Simulation summary

Q: What does r²SCAN give for an O atom (bonded to 3 In and 1 Ga; 3.64 Å from the defect) at an O vacancy (charge +2; the missing O was bonded to 1 In, 1 Ga and 1 Zn; nearest metals Zn at 2.1 Å, In at 2.5 Å, Ga at 3.0 Å, Ga at 3.1 Å and Ga at 3.5 Å) in amorphous InGaZnO4 quenched at 270 K/ps (remark: not checked against measurements; a learned potential made the glass; without the cell's charged background, about 0.2 eV higher per unit of positive charge; with the core hole its sign may differ)?
A: The initial-state O 1s binding-energy shift (relative to its element's mean in the defect-free film) is 0.21 eV and the initial-state O 1s binding-energy shift (relative to the same atom without the defect) is 0.19 eV.

Task: estimate the r²SCAN result for an O atom (bonded to 2 In and 2 Ga; 3.43 Å from the defect) at interstitial H (charge +1; as a hydroxyl; nearest metals In at 2.6 Å, Ga at 2.8 Å, In at 2.8 Å, Ga at 3.0 Å and Ga at 3.0 Å) in amorphous indium-gallium oxide (1:1 In:Ga) (remark: not checked against measurements; a learned potential made the glass; without the cell's charged background, about 0.2 eV higher per unit of positive charge; with the core hole its sign may differ).
Answer: initial-state O 1s binding-energy shift (relative to its element's mean in the defect-free film) 0.41 eV and initial-state O 1s binding-energy shift (relative to the same atom without the defect) 0.60 eV

Q: What does r²SCAN give for an O atom (bonded to 2 In, 1 Ga and 1 Zn; 3.92 Å from the defect) at an O vacancy holding one H (charge -1; as H on metal; the missing O was bonded to 1 Ga and 2 Zn; nearest metals Ga at 1.9 Å, Zn at 2.0 Å, Zn at 2.5 Å, Zn at 3.5 Å and Zn at 3.6 Å) in In-Ga-Zn oxide (amorphous, 1:1:4 metal atomic ratio) (remark: not checked against measurements; a learned potential made the glass; metals trap two of the electrons, and in HSE06 such forms are almost never as stable as charge +1; includes a lasting rearrangement of the glass; without the cell's charged background, about 0.2 eV higher per unit of positive charge; with the core hole its sign may differ)?
A: The initial-state O 1s binding-energy shift (relative to its element's mean in the defect-free film) is 0.69 eV and the initial-state O 1s binding-energy shift (relative to the same atom without the defect) is 0.15 eV.

Task: estimate the r²SCAN result for an O atom (bonded to 2 In and 1 Zn; to 2 In and 2 Zn without the defect; 3.07 Å from the defect) at an O vacancy (charge 0; the missing O was bonded to 1 In and 3 Zn; nearest metals Zn at 1.4 Å, Zn at 1.8 Å, Zn at 1.9 Å, In at 2.3 Å and Zn at 3.0 Å) in amorphous indium-zinc oxide (1:1 In:Zn) (remark: not checked against measurements; a learned potential made the glass; with the core hole its sign may differ).
Answer: initial-state O 1s binding-energy shift (relative to its element's mean in the defect-free film) 0.04 eV and initial-state O 1s binding-energy shift (relative to the same atom without the defect) -0.06 eV

Q: What does r²SCAN give for an O atom (bonded to 3 In; 2.83 Å from the defect) at an O vacancy (charge 0; the missing O was bonded to 4 In; nearest metals In at 2.2 Å, In at 2.2 Å, In at 2.4 Å, In at 2.4 Å and In at 3.1 Å) in In-Ga-Zn oxide (amorphous, 4:2:3 metal atomic ratio) (remark: not checked against measurements; a learned potential made the glass; with the core hole its sign may differ)?
A: The initial-state O 1s binding-energy shift (relative to its element's mean in the defect-free film) is 0.07 eV and the initial-state O 1s binding-energy shift (relative to the same atom without the defect) is 0.41 eV.

Q: What does r²SCAN give for an O atom (bonded to 1 In and 2 Ga; 3.52 Å from the defect) at an O vacancy (charge +2; the missing O was bonded to 3 Ga; nearest metals Ga at 1.7 Å, Ga at 2.1 Å, Ga at 2.2 Å, Ga at 2.4 Å and Ga at 3.2 Å) in amorphous indium-gallium oxide (1:5 In:Ga) (remark: not checked against measurements; a learned potential made the glass; without the cell's charged background, about 0.2 eV higher per unit of positive charge; with the core hole its sign may differ)?
A: The initial-state O 1s binding-energy shift (relative to its element's mean in the defect-free film) is -0.09 eV and the initial-state O 1s binding-energy shift (relative to the same atom without the defect) is 0.26 eV.

Q: What does r²SCAN give for an O atom (bonded to 3 In and 1 Zn; 3.24 Å from the defect) at an O vacancy holding two H (charge 0; as two H on metals; the missing O was bonded to 3 In and 1 Zn; nearest metals In at 2.0 Å, In at 2.5 Å, Zn at 2.5 Å, In at 2.7 Å and In at 2.8 Å) in In-Ga-Zn oxide (amorphous, 5:1:3 metal atomic ratio) (remark: not checked against measurements; a learned potential made the glass; includes a lasting rearrangement of the glass; with the core hole its sign may differ)?
A: The initial-state O 1s binding-energy shift (relative to its element's mean in the defect-free film) is 0.67 eV and the initial-state O 1s binding-energy shift (relative to the same atom without the defect) is 0.33 eV.

Q: What does r²SCAN give for an O atom (bonded to 1 In and 3 Zn; 3.23 Å from the defect) at interstitial H (charge -1; as a hydroxyl; nearest metals Zn at 2.3 Å, Zn at 2.6 Å, Zn at 2.6 Å, Zn at 2.6 Å and Zn at 2.7 Å) in amorphous indium-zinc oxide (1:2 In:Zn) (remark: not checked against measurements; a learned potential made the glass; it may ionize in a larger cell; metals trap two of the electrons, and in HSE06 such forms are almost never as stable as charge +1; without the cell's charged background, about 0.2 eV higher per unit of positive charge; with the core hole its sign may differ)?
A: The initial-state O 1s binding-energy shift (relative to its element's mean in the defect-free film) is -0.44 eV and the initial-state O 1s binding-energy shift (relative to the same atom without the defect) is -0.51 eV.

Q: What does r²SCAN give for an O atom (bonded to 1 In and 2 Zn; 3.05 Å from the defect) at an O vacancy (charge 0; the missing O was bonded to 1 In, 1 Ga and 2 Zn; nearest metals Ga at 1.7 Å, Zn at 1.7 Å, In at 1.8 Å, Zn at 2.3 Å and In at 3.4 Å) in In-Ga-Zn oxide (amorphous, 1:1:2 metal atomic ratio) (remark: not checked against measurements; a learned potential made the glass; with the core hole its sign may differ)?
A: The initial-state O 1s binding-energy shift (relative to its element's mean in the defect-free film) is -0.12 eV and the initial-state O 1s binding-energy shift (relative to the same atom without the defect) is 0.05 eV.

Task: estimate the r²SCAN result for an O atom (bonded to 1 In, 1 Ga and 1 Zn; 3.21 Å from the defect) at an O vacancy holding one H (charge -1; as H on metal; the missing O was bonded to 1 In, 1 Ga and 1 Zn; nearest metals Ga at 1.9 Å, Zn at 1.9 Å, In at 2.2 Å, In at 3.5 Å and Ga at 3.5 Å) in In-Ga-Zn oxide (amorphous, 2:1:2 metal atomic ratio) (remark: not checked against measurements; a learned potential made the glass; it may ionize in a larger cell; metals trap two of the electrons, and in HSE06 such forms are almost never as stable as charge +1; without the cell's charged background, about 0.2 eV higher per unit of positive charge; with the core hole its sign may differ).
Answer: initial-state O 1s binding-energy shift (relative to its element's mean in the defect-free film) -0.25 eV and initial-state O 1s binding-energy shift (relative to the same atom without the defect) 0.08 eV

Task: estimate the r²SCAN result for an O atom (bonded to 4 In; 2.90 Å from the defect) at an O vacancy (charge 0; the missing O was bonded to 3 In; nearest metals In at 1.5 Å, In at 1.8 Å, In at 3.0 Å, In at 3.6 Å and In at 3.7 Å) in In2O3 with an amorphous structure (remark: not checked against measurements; a learned potential made the glass; with the core hole its sign may differ).
Answer: initial-state O 1s binding-energy shift (relative to its element's mean in the defect-free film) -0.01 eV and initial-state O 1s binding-energy shift (relative to the same atom without the defect) -0.08 eV

Task: estimate the r²SCAN result for an O atom (bonded to 1 In, 1 Ga and 2 Zn; 3.76 Å from the defect) at interstitial H (charge +1; as a hydroxyl; nearest metals Zn at 2.3 Å, Zn at 2.3 Å, In at 2.6 Å, In at 2.9 Å and In at 3.0 Å) in In-Ga-Zn oxide (amorphous, 3:1:2 metal atomic ratio) (remark: not checked against measurements; a learned potential made the glass; without the cell's charged background, about 0.2 eV higher per unit of positive charge; with the core hole its sign may differ).
Answer: initial-state O 1s binding-energy shift (relative to its element's mean in the defect-free film) 0.50 eV and initial-state O 1s binding-energy shift (relative to the same atom without the defect) 0.40 eV

Q: What does r²SCAN give for an O atom (bonded to 3 In and 1 Zn; 2.84 Å from the defect) at an O vacancy (charge 0; the missing O was bonded to 4 In; nearest metals In at 1.7 Å, In at 1.9 Å, In at 2.4 Å, In at 2.7 Å and In at 3.6 Å) in In-Ga-Zn oxide (amorphous, 2:1:1 metal atomic ratio) (remark: not checked against measurements; a learned potential made the glass; with the core hole its sign may differ)?
A: The initial-state O 1s binding-energy shift (relative to its element's mean in the defect-free film) is 0.46 eV and the initial-state O 1s binding-energy shift (relative to the same atom without the defect) is 0.20 eV.

Q: What does r²SCAN give for an O atom (neighbours Ga at 1.87 Å (which has 5 O), Zn at 1.92 Å (4 O), In at 2.04 Å (5 O); 2.71 Å from the defect) at an O vacancy (charge 0; the missing O was bonded to 1 In and 2 Ga; nearest metals In at 1.6 Å, Ga at 1.7 Å, Ga at 2.1 Å, Ga at 3.5 Å and Ga at 3.7 Å) in In-Ga-Zn oxide (amorphous, 1:2:1 metal atomic ratio) (remark: not checked against measurements; a learned potential made the glass; with the core hole its sign may differ)?
A: The initial-state O 1s binding-energy shift (relative to its element's mean in the defect-free film) is -0.66 eV and the initial-state O 1s binding-energy shift (relative to the same atom without the defect) is -1.07 eV.

Task: estimate the r²SCAN result for an O atom (bonded to 2 Ga and 1 Zn; 2.33 Å from the defect) at interstitial H (charge -1; as a hydroxyl; nearest metals Ga at 2.3 Å, Zn at 2.4 Å, Ga at 2.5 Å, Ga at 2.6 Å and Ga at 2.7 Å) in amorphous gallium-zinc oxide (5:1 Ga:Zn) (remark: not checked against measurements; a learned potential made the glass; metals trap two of the electrons, and in HSE06 such forms are almost never as stable as charge +1; includes a lasting rearrangement of the glass; without the cell's charged background, about 0.2 eV higher per unit of positive charge; with the core hole its sign may differ).
Answer: initial-state O 1s binding-energy shift (relative to its element's mean in the defect-free film) -0.36 eV and initial-state O 1s binding-energy shift (relative to the same atom without the defect) -0.28 eV

Q: What does r²SCAN give for an O atom (bonded to 2 In and 1 Ga; 3.30 Å from the defect) at an O vacancy (charge +2; the missing O was bonded to 2 In and 1 Ga; nearest metals In at 2.5 Å, In at 2.6 Å, Ga at 2.9 Å, Ga at 3.1 Å and In at 3.5 Å) in amorphous In-Ga oxide (In:Ga = 3:1) (remark: not checked against measurements; a learned potential made the glass; without the cell's charged background, about 0.2 eV higher per unit of positive charge; with the core hole its sign may differ)?
A: The initial-state O 1s binding-energy shift (relative to its element's mean in the defect-free film) is 0.10 eV and the initial-state O 1s binding-energy shift (relative to the same atom without the defect) is 0.16 eV.

Task: estimate the r²SCAN result for an O atom (bonded to 3 Ga; to 1 In and 3 Ga without the defect; 2.77 Å from the defect) at an O vacancy holding one H (charge -1; as H on metal; the missing O was bonded to 1 In and 3 Ga; nearest metals In at 2.0 Å, Ga at 2.1 Å, Ga at 2.2 Å, Ga at 2.4 Å and Ga at 3.2 Å) in amorphous indium-gallium oxide (1:2 In:Ga) (remark: not checked against measurements; a learned potential made the glass; metals trap two of the electrons, and in HSE06 such forms are almost never as stable as charge +1; without the cell's charged background, about 0.2 eV higher per unit of positive charge; with the core hole its sign may differ).
Answer: initial-state O 1s binding-energy shift (relative to its element's mean in the defect-free film) 0.28 eV and initial-state O 1s binding-energy shift (relative to the same atom without the defect) -0.06 eV

Q: What does r²SCAN give for an O atom (bonded to 3 Ga; 2.59 Å from the defect) at an O vacancy holding two H (charge +2; as one H on metal and a hydroxyl; the missing O was bonded to 2 Ga and 1 Zn; nearest metals Ga at 1.9 Å, Ga at 2.0 Å, Zn at 2.9 Å, Ga at 3.3 Å and Ga at 3.3 Å) in In-Ga-Zn oxide (amorphous, 1:3:2 metal atomic ratio) (remark: not checked against measurements; a learned potential made the glass; without the cell's charged background, about 0.2 eV higher per unit of positive charge; with the core hole its sign may differ)?
A: The initial-state O 1s binding-energy shift (relative to its element's mean in the defect-free film) is 0.52 eV and the initial-state O 1s binding-energy shift (relative to the same atom without the defect) is 0.54 eV.

Task: estimate the r²SCAN result for an O atom (bonded to 4 In; to 5 In without the defect; 2.90 Å from the defect) at interstitial H (charge +1; as a hydroxyl; nearest metals In at 2.6 Å, In at 2.6 Å, In at 2.9 Å, In at 3.2 Å and Ga at 3.4 Å) in amorphous indium-gallium oxide (2:1 In:Ga) (remark: not checked against measurements; a learned potential made the glass; without the cell's charged background, about 0.2 eV higher per unit of positive charge; with the core hole its sign may differ).
Answer: initial-state O 1s binding-energy shift (relative to its element's mean in the defect-free film) -0.31 eV and initial-state O 1s binding-energy shift (relative to the same atom without the defect) -0.29 eV

Task: estimate the r²SCAN result for an O atom (bonded to 2 In and 1 Ga; 2.83 Å from the defect) at an O vacancy holding two H (charge +2; as one H on metal and a hydroxyl; the missing O was bonded to 1 In and 3 Zn; nearest metals Zn at 1.7 Å, Zn at 2.2 Å, Zn at 2.2 Å, In at 2.5 Å and Zn at 3.0 Å) in In-Ga-Zn oxide (amorphous, 2:1:3 metal atomic ratio) (remark: not checked against measurements; a learned potential made the glass; without the cell's charged background, about 0.2 eV higher per unit of positive charge; with the core hole its sign may differ).
Answer: initial-state O 1s binding-energy shift (relative to its element's mean in the defect-free film) 0.19 eV and initial-state O 1s binding-energy shift (relative to the same atom without the defect) 0.13 eV

Task: estimate the r²SCAN result for an O atom (bonded to 1 In, 2 Ga and 1 Zn; 3.03 Å from the defect) at an O vacancy (charge +2; the missing O was bonded to 1 In, 1 Ga and 2 Zn; nearest metals In at 2.3 Å, Zn at 2.4 Å, Zn at 2.5 Å, Ga at 3.1 Å and Zn at 3.2 Å) in In-Ga-Zn oxide (amorphous, 4:1:1 metal atomic ratio) (remark: not checked against measurements; a learned potential made the glass; includes a lasting rearrangement of the glass; without the cell's charged background, about 0.2 eV higher per unit of positive charge; with the core hole its sign may differ).
Answer: initial-state O 1s binding-energy shift (relative to its element's mean in the defect-free film) 0.53 eV and initial-state O 1s binding-energy shift (relative to the same atom without the defect) 0.16 eV